Simulation summary

HSE06 gives Mg2ZnCdTi2O8 [Imm2] a density of 4.754 g/cc, a ⟨d_NN⟩ of 1.971 angstrom, a lattice parameter a of 6.027 angstrom, a lattice constant b of 6.046 angstrom, a cell length c of 8.631 angstrom and an average distance from the Ti site to its 6 nearest neighbors of 1.970 angstrom. HSE06 predicts that cubic cesium strontium calcium bromide Cs2SrCaBr6 [No. 225] has a density of 3.593 g/cc, a ⟨d_NN⟩ of 3.137 angstrom, a lattice parameter a of 11.73 angstrom and an average distance from the Ca site to its 6 nearest neighbors of 2.869 angstrom. r2SCAN predicts that In3P2Sb [P3m1] has a density of 5.085 g/cc, a ⟨d_NN⟩ of 2.600 angstrom, a lattice parameter a of 4.325 angstrom, a cell length c of 10.65 angstrom and an average distance from the Sb site to its 4 nearest neighbors of 2.766 angstrom. r2SCAN predicts that tetragonal intermetallic Zr8CuRuRh2 [No. 139] has a density of 7.915 g/cc, a ⟨d_NN⟩ of 2.843 angstrom, a lattice parameter a of 4.651 angstrom, a cell length c of 21.34 angstrom, an average distance from Ru to its 8 nearest neighbors of 2.841 angstrom and an average distance from Cu to its 8 nearest neighbors of 2.841 angstrom. r2SCAN gives cubic Ca2Sn a density of 3.066 g/cc, a ⟨d_NN⟩ of 3.271 angstrom, a lattice parameter a of 7.553 angstrom and an average distance from the Sn site to its 8 nearest neighbors of 3.271 angstrom. In experiments on Ca2Sn (Pnma), the density is 3.47 g/cm³ (single crystal, 273 K). r2SCAN predicts that rhombohedral cadmium indium nitride Cd2InN [No. 166] has a density of 7.816 g/cc, a ⟨d_NN⟩ of 2.538 angstrom, a lattice parameter a of 3.431 angstrom, a cell length c of 22.11 angstrom and an average distance from the Cd site to its 3 nearest neighbors of 2.333 angstrom. PBEsol gives tetragonal intermetallic Cu5Ni [No. 123] a density of 9.364 g/cc, a ⟨d_NN⟩ of 2.490 angstrom, a lattice parameter a of 2.507 angstrom, a cell length c of 10.62 angstrom and an average distance from the Cu site to its 12 nearest neighbors of 2.510 angstrom. HSE06 predicts that AlBF4 [I-42m] has a density of 1.915 g/cc, a ⟨d_NN⟩ of 1.628 angstrom and a lattice parameter a of 5.322 angstrom.